| crystal | system | theory | remark | double acceptor level (2−/−) above E_v [eV] | pressure coefficient of ε(-1/-2) − E_V [meV/GPa] | pressure coefficient of the energy separation from the (-1/-2) level up to the CBM [meV/GPa] |
|---|---|---|---|---|---|---|
| m-zirconium(IV) oxide | defect pair of Nb on the Zr site and Ca on the Zr site, in its lowest form at each charge | DD-r2SCAN | its two charges lie on unlike sites or axes; not checked against measurements | 4.60 | 18 | -16 |